First-principles data

VSe2 (P-3m1) / r2SCAN+rVV10 (remark: not the ground state) / calculated band gap: 0.00 eV
alpha-CdSO4 (Pmn21) / HSE06@PBE / calculated band gap: 4.90 eV